Calculated properties

monoclinic (P21/c) HfO2 with Y on 12.5% of the cation sites and compensating vacancies on 3.12% of the O sites, with the dopants filling adjacent cation planes in turn, normal to the polar phase's a axis, variable-cell relaxation to zero stress, Hf28Y4O62 supercell
functional: r2SCAN+rVV10
remark: not checked against measurements
E − E_Pca2_1: -21.2 meV per formula unit